- Ga₂V₃O₈ (P6₃mc): r2SCAN enthalpy of formation -2.44 eV/atom
- KCd₁₁(CN₂)₁₂ (C2/m): B3LYP enthalpy of formation 0.09 eV/atom